Computed values

- ordered RhSbSe0.25S0.75 (R3), +1.5% biaxial strain in the (0001) plane: hybrid DFT (HSE06) average volume per atom 19 Å³/atom
- palmierite-type Ba3Nb2O8: DFT (r2SCAN) m_e* 0.45 m0
- GaH6Ru (R-3): DFT (r2SCAN) ΔE_f 0.4 eV/atom
- LiBiO3 (R3c): MACE-MPA-0 (machine-learned potential) ΔE_f -1.4 eV/atom
- Nb2Re5W (Imm2): DFT (LDA) electronic DOS in a window of about ±0.2 eV centered on the Fermi energy 0.854 states/eV per atom
- Ga2O5Pb2 (Immm): SOGGA (remark: doubtful) hole conductivity effective mass (directional harmonic mean) 1.835 m0
- Br4CaSn (C2/m): hybrid DFT (HSE06) calculated smallest direct gap 3.416 eV, hole conductivity effective mass (directional harmonic mean) 0.717 m0
- Ge3Mo5 (I4/mcm), +1.5% uniaxial strain along [001]: HISS calculated E_g 0.0 eV [expt.: unstrained Ge3Mo5 (I4/mcm): band gap = 0 eV (metallic, no gap)]
- ordered CaSe0.8Te0.2 (I4/m): TASK hole conductivity effective mass (directional harmonic mean) 0.488 m0
- AgCl3Na2 (P-3m1): DFT (LDA) ΔE_f -1.5 eV/atom
- IrB2 (Pmmn), at 15 GPa: WC electronic DOS in a window of about ±0.2 eV centered on the Fermi energy 0.260 states/eV per atom
- MoN2Ta3 (P3m1), -1.5% biaxial strain in the (0001) plane: DFT (r2SCAN) electronic DOS in a window of about ±0.2 eV centered on the Fermi energy 0.478 states/eV per atom, strain energy per atom 4.944 meV/atom, average in-plane normal stress (+ tensile, − compressive) -4.128 GPa